First-principles data

Y3Al (space group Pm-3m); r2SCAN; Re εr at 633 nm wavelength: -10; imaginary part of the dielectric function at 633 nm: 15
Ti₃PtO (space group Cmcm, orthorhombic); r2SCAN; principal EFG component Vzz at the O site: -1.00 ×10²¹ V/m²; oxygen electric field gradient (EFG) asymmetry parameter: 0.52; unsigned quadrupole coupling constant (QCC) of O: 0.617 MHz; highest nuclear quadrupole resonance frequency of oxygen: 0.177 MHz
La₂Au₃ZnSi₄ (space group P4̄m2, tetragonal); r2SCAN (remark: metallic, and in good metals electrons carry most of the heat); bulk modulus divided by modulus of rigidity: 2.57; longitudinal sound velocity: 4.33 km s⁻¹; transverse wave speed cT: 2.19 km s⁻¹; Debye sound velocity vD: 2.46 km s⁻¹; TD: 272 K; minimum lattice contribution to the thermal conductivity: 0.67 W/(m·K)
Sc₄HfN₄ (space group I4/m, tetragonal); r2SCAN; λ_dip (reflectance): 440 nm; dip reflectance: 20 %
GdCu (space group Pm3̄m, cubic); r2SCAN; plasma energy ħω_p: 4.70 eV; r.m.s. Fermi speed: 5.94 ×10⁵ m/s; product of electrical resistivity ρ and carrier mean free path λ: 13.5 ×10⁻¹⁶ Ω m²
NaCa₃IrO₆ (space group R3̄c, rhombohedral); r2SCAN; principal EFG component Vzz at the Na site: -1.42 ×10²¹ V/m²; sodium electric field gradient (EFG) asymmetry parameter: 0.23; unsigned quadrupole coupling constant (QCC) of Na: 3.58 MHz; highest nuclear quadrupole resonance frequency of sodium: 1.81 MHz; principal EFG component Vzz at the Ca site: -2.63 ×10²¹ V/m²; calcium electric field gradient (EFG) asymmetry parameter: 0.46
BiMgSe₂I (space group C2/m, monoclinic); r2SCAN+rVV10; electron effective mass me* along the b direction: 0.17 m₀; me* at 9° from the ab-plane normal: 0.61 m₀; conduction-band effective mass at 9° from the a axis: 1.7 m₀
Pu2AsON (space group P3m1); HSE06; theoretical single-spin-channel band gap: 1.63 eV
scheelite-type scandium vanadate (space group I4₁/a, tetragonal); r2SCAN; me*: 4.00 m₀
Na2Mn3O7 (space group P-1); r2SCAN+U; formation energy per atom: -2.0 eV per atom
Nb₆W₅Fe (space group Immm, orthorhombic); r2SCAN; principal EFG component Vzz at the Fe site: 0.13 ×10²¹ V/m²; iron electric field gradient (EFG) asymmetry parameter: 0.05
AgAu₉Sn₂ (space group P1̄, triclinic); r2SCAN; average atomic basin volume of silver from Bader analysis: 17.4 Å3; average atomic basin volume of gold from Bader analysis: 20.7 Å3; average atomic basin volume of tin from Bader analysis: 21.1 Å3
WCo3 (space group P-6m2); r2SCAN; magnetization M: 0.0 Bohr magnetons per atom
RbIn₂UBr₆ (space group R3, rhombohedral); r2SCAN+U; shortest U–Br distance: 2.92 Å; shortest In–Br distance: 3.23 Å; shortest Rb–Br distance: 3.37 Å
Sr6TeSe2S3 (space group C2/m); r2SCAN+rVV10; elastic constant C46: -5.8 GPa
Na₃Tl₃CrBr₈ (space group C2/m, monoclinic); r2SCAN+U+rVV10; Bader partial charge averaged over Na sites: 0.87 e; Bader partial charge averaged over Tl sites: 0.68 e; Bader partial charge averaged over Cr sites: 1.29 e; Bader partial charge averaged over Br sites: -0.74 e